Calculated properties

As measured, SiTa3 (PTi3 type, P42/n) has a density of 14.11 g/cm³. r2SCAN+rVV10 gives SiTa₃ [Pnma] (spin-paired calculation) a ρ_calc of 14.25 g/cm3, an energy of cohesion of 7.95 eV atom⁻¹ and a total DOS at the Fermi energy of 0.347 per eV per atom.
r²SCAN gives As₂CrMn₂O₂Sr₂ [I4/mmm] a ρ_calc of 5.43 g/cm3, an E_hull (compound itself excluded from the hull) of -32 meV/atom and an energy of cohesion of 4.46 eV atom⁻¹.